Zr2N2S (P63/mmc) by r2SCAN (remark: without LO-TO splitting) => highest zone-center phonon frequency 647 cm⁻¹